Calculated properties

Compound  System  Functional  Remark  (+2/+1) charge transition level above the VBM of orthorhombic Hf0.5Zr0.5O2 [eV]  (+1/0) charge transition level above the VBM of orthorhombic Hf0.5Zr0.5O2 [eV]
missing oxygen atom near the interface of o-Hf0.5Zr0.5O2(100) on a-SiO2  5.7 Å into the amorphous SiO2 from interface 1, at a site bonded to 2 Si  HISS  one site in one model; a metastable level in HSE06; includes a wider rearrangement of the stack; not converged with the cell's size; the same calculation in HSE06 missed its lab check  3.97  3.64